Computed values

When Ba1 O6 Pb1 U1 (space group P4/nmm, #129) is calculated with DFT (r2SCAN), the average volume per atom is 17 Å3/atom.
We ran DFT (r2SCAN) on As1 Be1 Li1 (space group P4/nmm, #129) and found that its shear modulus G is 37.6 GPa and its modulus of elasticity is 92 GPa.